* YbO₂H₂Cl (#62): r²SCAN+rVV10 crystallographic density D_x 5.95 g/cm³
* C7H9BrCuN (C2/c): r²SCAN+rVV10 crystallographic density D_x 2.18 g/cm³
* CrV₄ (#166): r2SCAN crystallographic density D_x 6.57 g/cm³
* (NH4)3Ga2(PO4)3 (C2/c): r2SCAN crystallographic density D_x 2.74 g/cm³ [measured: (NH4)3Ga2(PO4)3 (monoclinic): density = 2.732 g/cm³ (calculated from X-ray cell)]
* Nb2TeO8 (C2/m): r2SCAN crystallographic density D_x 4.70 g/cm³
* Fe₄MnSi₃ (#38): r2SCAN crystallographic density D_x 6.49 g/cm³
* AlCoSm₃S₇ (#173): r2SCAN crystallographic density D_x 4.96 g/cm³
* La₂GeWO₈ (#82): r2SCAN (remark: elastically unstable) crystallographic density D_x 6.70 g/cm³
* IrGaSr₂O₆ (#12): r2SCAN crystallographic density D_x 7.43 g/cm³
* Nb₂LaSrO₈ (#82): r2SCAN crystallographic density D_x 5.23 g/cm³
* BaHfGeO5 (C2/c): r2SCAN (remark: elastically unstable) crystallographic density D_x 6.54 g/cm³
* RuTiSrO₆ (#3): r2SCAN crystallographic density D_x 4.51 g/cm³